Computed values

Within r²SCAN, TaAu4 (I4/mmm) is found to have an interband ε2 (0.5 eV) of 26, an interband ε2 (0.75 eV) of 28, an interband ε2 (1 eV) of 34, an interband ε2 (1.25 eV) of 40, an interband ε2 (1.5 eV) of 28 and an interband ε2 (2 eV) of 13.
Within r²SCAN, Ti5VCo4 (P4/mmm) is found to have an interband ε2 (3 eV) of 27 and an interband ε2 (5 eV) of 8.7.
Y3Ga3Ge2 (Cmcm) was studied in r²SCAN, where its interband ε2 (0.5 eV) equals 47, its interband ε2 (0.75 eV) equals 39, its interband ε2 (1 eV) equals 33, its interband ε2 (1.25 eV) equals 22, its interband ε2 (1.5 eV) equals 21 and its interband ε2 (2 eV) equals 21.
Ag2SnSb (C2/m) was studied in r²SCAN, where its interband ε2 (0.5 eV) equals 87, its interband ε2 (0.75 eV) equals 61, its interband ε2 (1 eV) equals 44, its interband ε2 (1.25 eV) equals 35, its interband ε2 (1.5 eV) equals 28 and its interband ε2 (2 eV) equals 23.
LaRhHg (Cmcm) was studied in r²SCAN, where its interband ε2 (0.5 eV) equals 50, its interband ε2 (0.75 eV) equals 55, its interband ε2 (1 eV) equals 41, its interband ε2 (1.25 eV) equals 32, its interband ε2 (1.5 eV) equals 21 and its interband ε2 (2 eV) equals 21.
AgZnSb (C2/m) was studied in r²SCAN, where its interband ε2 (3 eV) equals 22 and its interband ε2 (5 eV) equals 6.6.
Within r²SCAN, SmRhBi (Pnma) is found to have an interband ε2 (0.5 eV) of 32, an interband ε2 (0.75 eV) of 18, an interband ε2 (1 eV) of 14, an interband ε2 (1.25 eV) of 17, an interband ε2 (1.5 eV) of 15 and an interband ε2 (2 eV) of 13.
ZrV2Ru3 (P4/mmm) was studied in r²SCAN, where its interband ε2 (3 eV) equals 30 and its interband ε2 (5 eV) equals 13.
Within r²SCAN, La8CuSi2 (C2/m) is found to have an interband ε2 (0.5 eV) of 89, an interband ε2 (0.75 eV) of 65, an interband ε2 (1 eV) of 46, an interband ε2 (1.25 eV) of 36, an interband ε2 (1.5 eV) of 29 and an interband ε2 (2 eV) of 20.
Within r²SCAN, full-Heusler TiMnRh2 is found to have an interband ε2 (3 eV) of 22 and an interband ε2 (5 eV) of 11.
Within r²SCAN, Ti2Fe2Co2InAl (P-4m2) is found to have an interband ε2 (3 eV) of 20 and an interband ε2 (5 eV) of 8.2.
SrMgAu2In (I-4m2) was studied in r²SCAN, where its interband ε2 (0.5 eV) equals 80, its interband ε2 (0.75 eV) equals 37, its interband ε2 (1 eV) equals 33, its interband ε2 (1.25 eV) equals 22, its interband ε2 (1.5 eV) equals 20 and its interband ε2 (2 eV) equals 8.0.